r2SCAN+rVV10 predicts that TaSi2(0001) on BaGeO3(001) (remark: this method failed a lab check: work of separation) has an interface separation energy of 0.89 J m-2.
r2SCAN meta-GGA gives Mn on amorphous HfO2 (remark: a learned potential made the glass) a separated-electrode WF of 4.330 eV and a W_sep (unrelaxed) of 3.119 J m-2.
r2SCAN+rVV10 gives monolayer MoSi2N4 on NiAl(110) a W_ad (unrelaxed) of 0.327 J m-2, an out-of-plane spacing between the 2D layer and the electrode of 3.606 Å, a contact work function of 4.900 eV and a change in E_vac after adding the 2D layer of -0.389 eV.
r2SCAN+rVV10 gives Ge(111) on cubic HfO2(111) an interface separation energy of 0.93 J m-2, a minimum interfacial distance of 1.87 Å and an interfacial dipole of 0.02 eV.